{"compound": "hexagonal In3NiRh2Y3(10-10) surface", "space_group": "P-62m", "system": "19.3 Å film", "method": "HISS", "WF [eV]": 3.3}
{"compound": "tetragonal Al4Cu3Mn(110) surface", "space_group": "P4/mmm", "system": "8.2 Å film", "method": "PBEsol", "net spin moment [μ_B/atom]": 0.3}
{"compound": "TaNb2Mo3", "space_group": "Cmm2", "method": "PBEsol", "min. optical phonon freq. at Γ (imag. as negative) [cm⁻¹]": 65.92}
{"compound": "orthorhombic Cr5V(010) surface", "space_group": "Cmmm", "system": "12.0 Å film", "method": "PBEsol", "surface energy γ [J m⁻²]": 3.6}
{"compound": "trigonal IrNaRbF6", "space_group": "P312", "method": "PBE0", "remark": "doubtful", "calculated largest gap near EF [eV]": 2.949}
{"compound": "rhombohedral Ni3Pd2(10-11) surface", "space_group": "R-3m", "system": "6.8 Å film", "method": "r2SCAN+rVV10", "N(E) within ~0.2 eV of EF [states/eV per atom]": 1.002, "spin polarization near the Fermi level [%]": -58.48, "maximum local spin moment [μB]": 0.978}
{"compound": "Al3Ga2Zr", "system": "thin film exposing the (001) face, about 12 Å thick (on the ordered crystal's own axes), with Ge for the outermost Al", "method": "HISS", "calculated energy gap [eV]": 0.0}
{"compound": "monoclinic ZnMg4CdO6", "space_group": "Cm", "system": "neutral vacancy on the magnesium sublattice (site 1 of 4), 36-atom cell, from the pure elements", "method": "r2SCAN", "defect formation energy [eV]": 9.0}
{"compound": "Ir2Co", "space_group": "C2/m", "system": "(100) surface, 9.3 Å film", "method": "HSE06", "WF [eV]": 4.9}
{"compound": "rhombohedral TlLiNa2Cl6", "space_group": "R3", "method": "HSE06", "lattice parameter a [Å]": 6.707, "unit-cell edge length c [Å]": 20.33}
{"compound": "tetragonal Cu2Y2Mg", "space_group": "P4/mbm", "method": "PBEsol", "remark": "doubtful", "N(E) within ~0.2 eV of EF [states/eV per atom]": 0.936}
{"compound": "FePdNi", "space_group": "I4mm", "method": "PBEsol", "single-crystal elastic constant C12 [GPa]": 100.2, "single-crystal elastic constant C13 [GPa]": 170.2, "single-crystal elastic constant C33 [GPa]": 278.6, "single-crystal elastic constant C44 [GPa]": 119.5, "maximum local spin moment [μB]": 2.802, "ν_VRH": 0.315}
{"compound": "monoclinic VFrTe2(100) surface", "space_group": "C2/c", "system": "11.3 Å film", "method": "HSE06", "remark": "doubtful: it includes the strain energy of another functional's geometry", "surface energy γ [J m⁻²]": 0.1}
{"compound": "rhombohedral Cr2VScO6", "space_group": "R3", "system": "substitutional magnesium impurity at the chromium site (site 1 of 2), 1 in 8", "method": "HSE06", "calculated highest occupied to lowest unoccupied eigenvalue gap [eV]": 0.597, "total spin magnetic moment of the cell [μB]": 14, "maximum local spin moment [μB]": 2.591}
{"compound": "InGaN2", "space_group": "Cc", "system": "neutral In vacancy (site 1 of 2), 32-atom cell, from the pure elements", "method": "SevenNet-l3i5+D3(BJ) (machine-learned potential)", "defect formation energy [eV]": 6.2}
{"compound": "monoclinic Ti2Se3(010) surface", "space_group": "P2_1/m", "system": "8.8 Å film", "method": "LDA", "WF [eV]": 5.0}